Computed values

We ran r2SCAN on an O atom (bonded to 4 Zn; 3.11 Å from the defect) at an O vacancy (charge +2; the missing O was bonded to 1 Ga and 3 Zn; nearest metals Zn at 1.7 Å, Zn at 2.4 Å, Ga at 2.4 Å, Zn at 3.0 Å and Ga at 3.3 Å) in amorphous In-Ga-Zn-O (In:Ga:Zn = 1:1:2) (remark: such values missed their lab check; a learned potential made the glass; includes a lasting rearrangement of the glass; the sign means little, as η is near 1) and found that its C_Q (e²qQ/h) of ¹⁷O is 1.05 MHz and its electric-field-gradient (EFG) asymmetry η is 0.92.

When an O atom (neighbours Ga at 1.90 Å (which has 4 O), In at 2.09 Å (5 O), In at 2.22 Å (6 O), In at 2.43 Å (6 O); 2.0 Å from the defect) at an O vacancy (charge +2; the missing O was bonded to 2 In and 1 Ga; nearest metals Ga at 1.7 Å, In at 2.1 Å, In at 2.3 Å, In at 3.2 Å and Ga at 3.3 Å) in amorphous In-Ga-Zn oxide (In:Ga:Zn = 3:1:1) is calculated with HSE06 on r2SCAN geometries (remark: such values missed their lab check; a learned potential made the glass), the C_Q (e²qQ/h) of ¹⁷O is 2.91 MHz and the electric-field-gradient (EFG) asymmetry η is 0.54.

When an O atom (neighbours Ga at 1.90 Å (which has 4 O), Ga at 1.90 Å (3 O), Ga at 1.97 Å (5 O); 2.42 Å from the defect) at an O vacancy holding one H (charge -1; as H on metal; the missing O was bonded to 3 Ga; nearest metals Ga at 1.7 Å, Ga at 1.8 Å, Ga at 2.2 Å, In at 3.2 Å and Ga at 3.4 Å) in amorphous In-Ga oxide (In:Ga = 1:5) is calculated with HSE06 on r2SCAN geometries (remark: such values missed their lab check; a learned potential made the glass; metals trap two of the electrons, and in HSE06 such forms are almost never as stable as charge +1), the C_Q (e²qQ/h) of ¹⁷O is 6.49 MHz and the electric-field-gradient (EFG) asymmetry η is 0.67.

When an O atom (bonded to 3 In; to 3 In and 1 Zn without the defect; 3.74 Å from the defect) at an O vacancy (charge +2; the missing O was bonded to 1 In and 2 Zn; nearest metals In at 2.2 Å, Zn at 2.3 Å, Zn at 2.5 Å, In at 3.2 Å and In at 3.7 Å) in amorphous InZnO_x (In/Zn = 5/1) is calculated with HSE06 on r2SCAN geometries (remark: such values missed their lab check; a learned potential made the glass), the C_Q (e²qQ/h) of ¹⁷O is 5.77 MHz.

We ran HSE06 on r2SCAN geometries on an O atom (bonded to 3 Ga at 1.89 to 1.96 Å) (the higher in coupling of 2 such) in amorphous GaZnO_x (Ga/Zn = 5/1) (quenched structure 4, no defects) (remark: such values missed their lab check; a learned potential made the glass) and found that its C_Q (e²qQ/h) of ¹⁷O is 5.67 MHz.

When an O atom (bonded to 4 In; 3.52 Å from the defect) at interstitial H (charge -1; as a hydroxyl; nearest metals In at 2.5 Å, In at 2.6 Å, In at 2.8 Å, In at 2.9 Å and In at 3.0 Å) in amorphous In2O3 is calculated with r2SCAN (remark: such values missed their lab check; a learned potential made the glass; it may ionize in a larger cell; metals trap two of the electrons, and in HSE06 such forms are almost never as stable as charge +1; includes a lasting rearrangement of the glass), the C_Q (e²qQ/h) of ¹⁷O is -2.44 MHz and the electric-field-gradient (EFG) asymmetry η is 0.80.

We ran r2SCAN on an O atom (bonded to 1 Ga and 2 Zn at 1.81 to 1.97 Å) in amorphous GaZnO_x (Ga/Zn = 1/1) (quenched structure 3, no defects) (remark: such values missed their lab check; a learned potential made the glass; the sign means little, as η is near 1) and found that its C_Q (e²qQ/h) of ¹⁷O is 5.27 MHz and its electric-field-gradient (EFG) asymmetry η is 0.99.

When an O atom (bonded to 2 In and 2 Ga; to 2 In and 1 Ga without the defect; 3.87 Å from the defect) at an O vacancy (charge +2; the missing O was bonded to 3 In and 1 Ga; nearest metals In at 2.1 Å, In at 2.2 Å, In at 2.6 Å, Ga at 2.6 Å and In at 3.6 Å) in amorphous In-Ga oxide (In:Ga = 3:1) is calculated with r2SCAN (remark: such values missed their lab check; a learned potential made the glass), the C_Q (e²qQ/h) of ¹⁷O is 2.64 MHz and the electric-field-gradient (EFG) asymmetry η is 0.57.

When an O atom (bonded to 1 In and 3 Zn; 3.73 Å from the defect) at interstitial H (charge +1; as a hydroxyl; nearest metals Ga at 2.2 Å, Zn at 2.4 Å, Zn at 2.4 Å, Zn at 2.5 Å and In at 2.7 Å) in amorphous InGaZnO4 (cooled at 3 K/ps) is calculated with HSE06 on r2SCAN geometries (remark: such values missed their lab check; a learned potential made the glass), the C_Q (e²qQ/h) of ¹⁷O is 2.49 MHz.

When an O atom (bonded to 3 Ga; 2.88 Å from the defect) at an O vacancy (charge 0; the missing O was bonded to 2 Ga and 1 Zn; nearest metals Ga at 1.4 Å, Ga at 1.6 Å, Zn at 2.4 Å, Ga at 3.1 Å and Ga at 3.3 Å) in amorphous GaZnO_x (Ga/Zn = 2/1) is calculated with HSE06 on r2SCAN geometries (remark: such values missed their lab check; a learned potential made the glass), the C_Q (e²qQ/h) of ¹⁷O is 6.30 MHz.

We ran r2SCAN on an O atom (bonded to 2 In and 1 Ga; 2.70 Å from the defect) at interstitial H (charge -1; as H on metal; nearest metals Ga at 1.6 Å, In at 2.3 Å, In at 2.9 Å, In at 3.5 Å and In at 3.6 Å) in amorphous InGaO_x (In/Ga = 2/1) (remark: such values missed their lab check; a learned potential made the glass; usually not the lowest form at this charge; includes a lasting rearrangement of the glass) and found that its C_Q (e²qQ/h) of ¹⁷O is 5.70 MHz and its electric-field-gradient (EFG) asymmetry η is 0.37.

We ran r2SCAN on an O atom (bonded to 2 Ga and 1 Zn; to 2 Ga and 2 Zn without the defect; 1.65 Å from the defect) at an O vacancy (charge +2; the missing O was bonded to 2 Ga and 1 Zn; nearest metals Ga at 1.9 Å, Zn at 2.6 Å, Ga at 2.6 Å, Ga at 3.3 Å and Zn at 3.4 Å) in amorphous In-Ga-Zn-O (In:Ga:Zn = 1:3:2) (remark: such values missed their lab check; a learned potential made the glass) and found that its C_Q (e²qQ/h) of ¹⁷O is 5.53 MHz and its electric-field-gradient (EFG) asymmetry η is 0.73.

We ran r2SCAN on an O atom (bonded to 4 In; 3.06 Å from the defect) at an O vacancy holding one H (charge -1; as H on metal; the missing O was bonded to 4 In; nearest metals In at 1.6 Å, In at 2.0 Å, In at 2.3 Å, In at 2.7 Å and In at 3.8 Å) in amorphous In-Ga-Zn oxide (In:Ga:Zn = 4:1:1) (remark: such values missed their lab check; a learned potential made the glass; it may ionize in a larger cell; metals trap two of the electrons, and in HSE06 such forms are almost never as stable as charge +1) and found that its C_Q (e²qQ/h) of ¹⁷O is 2.02 MHz and its electric-field-gradient (EFG) asymmetry η is 0.86.

When an O atom (bonded to 3 In and 1 Zn; 2.97 Å from the defect) at an O vacancy (charge 0; the missing O was bonded to 1 In and 2 Ga; nearest metals Ga at 1.7 Å, Ga at 1.8 Å, In at 2.6 Å, In at 3.2 Å and Zn at 3.5 Å) in amorphous In-Ga-Zn-O (In:Ga:Zn = 2:3:1) is calculated with r2SCAN (remark: such values missed their lab check; a learned potential made the glass), the C_Q (e²qQ/h) of ¹⁷O is 2.27 MHz and the electric-field-gradient (EFG) asymmetry η is 0.44.

When an O atom (neighbours Ga at 1.80 Å (which has 4 O), In at 2.09 Å (5 O), In at 2.17 Å (6 O); 2.52 Å from the defect) at an O vacancy holding one H (charge -1; as H on metal; the missing O was bonded to 1 In and 3 Ga; nearest metals Ga at 1.4 Å, Ga at 2.0 Å, Ga at 2.3 Å, In at 3.1 Å and Ga at 3.3 Å) in amorphous InGaO_x (In/Ga = 1/2) is calculated with LAK on r2SCAN geometries (remark: such values missed their lab check; a learned potential made the glass; metals trap two of the electrons, and in HSE06 such forms are almost never as stable as charge +1), the C_Q (e²qQ/h) of ¹⁷O is 4.28 MHz and the electric-field-gradient (EFG) asymmetry η is 0.68.

When an O atom (bonded to 3 In and 1 Zn; 2.98 Å from the defect) at an O vacancy (charge 0; the missing O was bonded to 1 In and 2 Ga; nearest metals In at 1.6 Å, Ga at 1.7 Å, Ga at 2.2 Å, Zn at 3.4 Å and Zn at 3.5 Å) in amorphous In-Ga-Zn oxide (In:Ga:Zn = 2:1:1) is calculated with HSE06 on r2SCAN geometries (remark: such values missed their lab check; a learned potential made the glass; the sign means little, as η is near 1), the C_Q (e²qQ/h) of ¹⁷O is 1.94 MHz.

We ran HSE06 on r2SCAN geometries on an O atom (bonded to 1 In and 2 Ga; 3.89 Å from the defect) at interstitial H (charge -1; as H on metal; nearest metals In at 1.9 Å, In at 1.9 Å, Zn at 2.3 Å, In at 2.7 Å and Ga at 3.3 Å) in amorphous In-Ga-Zn-O (In:Ga:Zn = 3:2:1) (remark: such values missed their lab check; a learned potential made the glass; usually not the lowest form at this charge) and found that its C_Q (e²qQ/h) of ¹⁷O is 5.13 MHz.

We ran HSE06 on r2SCAN geometries on an O atom (bonded to 3 In and 1 Zn at 1.91 to 2.37 Å) in amorphous InZnO_x (In/Zn = 2/1) (quenched structure 8, no defects) (remark: such values missed their lab check; a learned potential made the glass) and found that its C_Q (e²qQ/h) of ¹⁷O is 2.89 MHz.

When an O atom (bonded to 2 Ga and 2 Zn; 3.29 Å from the defect) at interstitial H (charge +1; as a hydroxyl; nearest metals Zn at 2.5 Å, Zn at 2.5 Å, Zn at 2.5 Å, Zn at 2.8 Å and Zn at 2.8 Å) in amorphous GaZnO_x (Ga/Zn = 1/2) is calculated with LAK on r2SCAN geometries (remark: such values missed their lab check; a learned potential made the glass), the C_Q (e²qQ/h) of ¹⁷O is 2.08 MHz.

We ran HSE06 on r2SCAN geometries on an O atom (bonded to 2 Ga; 3.36 Å from the defect) at an O vacancy (charge +2; the missing O was bonded to 3 Ga; nearest metals Ga at 2.3 Å, Ga at 2.3 Å, Ga at 2.5 Å, Ga at 3.1 Å and Ga at 3.1 Å) in a-Ga<sub>2</sub>O<sub>3</sub> (remark: such values missed their lab check; a learned potential made the glass) and found that its C_Q (e²qQ/h) of ¹⁷O is 6.10 MHz.

When an O atom (bonded to 4 Zn; 3.58 Å from the defect) at interstitial H (charge -1; as a hydroxyl; nearest metals Zn at 2.4 Å, Zn at 2.5 Å, Zn at 2.7 Å, Zn at 2.8 Å and In at 2.8 Å) in amorphous InZnO_x (In/Zn = 1/5) is calculated with LAK on r2SCAN geometries (remark: such values missed their lab check; a learned potential made the glass; it may ionize in a larger cell; metals trap two of the electrons, and in HSE06 such forms are almost never as stable as charge +1; includes a lasting rearrangement of the glass), the C_Q (e²qQ/h) of ¹⁷O is 3.56 MHz.

When an O atom (bonded to 1 In and 3 Zn; 3.92 Å from the defect) at interstitial H (charge -1; as a hydroxyl; nearest metals Zn at 2.5 Å, Zn at 2.5 Å, In at 2.7 Å, In at 2.9 Å and Zn at 3.0 Å) in amorphous InZnO_x (In/Zn = 1/2) is calculated with r2SCAN (remark: such values missed their lab check; a learned potential made the glass; it may ionize in a larger cell; metals trap two of the electrons, and in HSE06 such forms are almost never as stable as charge +1; includes a lasting rearrangement of the glass; the sign means little, as η is near 1), the C_Q (e²qQ/h) of ¹⁷O is -2.76 MHz and the electric-field-gradient (EFG) asymmetry η is 0.92.

We ran HSE06 on r2SCAN geometries on an O atom (bonded to 3 In and 1 Zn; to 2 In and 2 Zn without the defect; 3.17 Å from the defect) at an O vacancy (charge +2; the missing O was bonded to 3 In and 1 Zn; nearest metals In at 2.0 Å, Zn at 2.3 Å, In at 2.4 Å, In at 2.7 Å and In at 3.5 Å) in amorphous In-Zn oxide (In:Zn = 1:3) (remark: such values missed their lab check; a learned potential made the glass; includes a lasting rearrangement of the glass; the sign means little, as η is near 1) and found that its C_Q (e²qQ/h) of ¹⁷O is -3.26 MHz.

When an O atom (bonded to 3 Ga at 1.87 to 2.14 Å) in amorphous In-Ga-Zn-O (In:Ga:Zn = 1:4:1) (quenched structure 6, no defects) is calculated with r2SCAN (remark: such values missed their lab check; a learned potential made the glass), the C_Q (e²qQ/h) of ¹⁷O is 6.40 MHz and the electric-field-gradient (EFG) asymmetry η is 0.75.